Calculated properties

an extra Ga atom in amorphous HfO2, Fermi level at mid-gap by r²SCAN+rVV10 on r²SCAN geometries (remark: not checked against measurements; a learned potential made the glass) -> q of the most stable charge state 3 e
bixbyite In2O3 [Ia-3], Mg on In's site next to a vacancy of In, on the In site with 6 O neighbours at a mean 2.18 Å and the In site with 6 O neighbours at a mean 2.19 Å, net spin 4 μB at charge +2 and 3 μB at charge +1 by DD-r²SCAN (remark: the same atoms are lower as another defect; such values missed their lab check) -> vertical transition energy for radiative electron capture, initial charge state +2 1.36 eV